Ga3Al2P4As (Cm) (+3% uniaxial strain along [001]) was studied in PBEsol, where its longest distance from P to its first shell of neighbours equals 2.414 Å and its mean transverse strain equals -0.553 %.
PbBaPI (Pmm2) (under 0.5 GPa pressure) was studied in PBE, where its longest distance from P to its first shell of neighbours equals 3.080 Å and its change in volume equals -3.192 %.